First-principles data

transition-state theory on HSE06-D3(BJ)//r²SCAN+rVV10 gives the reaction H2(g) + Cl* → H* + HCl(g) (exchange with a surface group; the two bonds swap partners) at a surface Si atom on Cl-covered Si0.5Ge0.5(001)-2×1, strained to the lattice of Si (−2.0%) (2.36 nm² cell) (remark: not checked against measurements; one random arrangement of the alloy) a decadic logarithm of the rate per available site in 1/s, from the gas phase over the barrier, at 1 Torr and 400 °C of -10.3, a decadic logarithm of the rate per available site in 1/s, from the gas phase over the barrier, at 1 Torr and 600 °C of -6.9, a decadic logarithm of the rate per available site in 1/s, from the gas phase over the barrier, at 1 Torr and 800 °C of -4.8 and a decadic logarithm of the rate per available site in 1/s, from the gas phase over the barrier, at 1 Torr and 1000 °C of -3.3.
transition-state theory on RPBE//r²SCAN+rVV10 gives the etch step (*O)3SnF + HCl(g) → (*O)2SnClF···*OH (HCl adding across the Sn-O back bond; Sn in place of the reacting Si atom) on α-cristobalite SiO2(101) with 4.9 single silanols per nm² (1.63 nm² cell) (remark: r2SCAN+rVV10 missed its lab check on barriers) a log base 10 of the number of barrier crossings per second per open site from the gas at 25 °C and 1 Torr of -0.9, a log base 10 of the number of barrier crossings per second per open site from the gas at 250 °C and 1 Torr of 0.5, a log base 10 of the number of barrier crossings per second per open site from the gas at 600 °C and 1 Torr of 1.4 and a log₁₀ of the surface reaction rate constant k (s⁻¹) from the adsorbed state at 25 °C of 7.3.
transition-state theory on RPBE//r²SCAN+rVV10 gives the etch step Cl2(g) → Cl (on a further Si) + Cl (on a further Si), with the surface's Si-Si and Si-Si parted (the first reaction of Cl2 near the Si-Si back bond of (*Si)SiCl3; once the site has reacted with 2 HCl) on Si(111) capped by a monolayer of H, one on each topmost Si (1.15 nm² supercell) (remark: r2SCAN+rVV10 missed its lab check on barriers; another bond may react more easily) a log10 of the rate in s⁻¹ at which a free site reacts over the barrier with the gas at 1 Torr, 25 °C of -15.7, a log10 of the rate in s⁻¹ at which a free site reacts over the barrier with the gas at 1 Torr, 250 °C of -7.5 and a log10 of the rate in s⁻¹ at which a free site reacts over the barrier with the gas at 1 Torr, 600 °C of -3.0.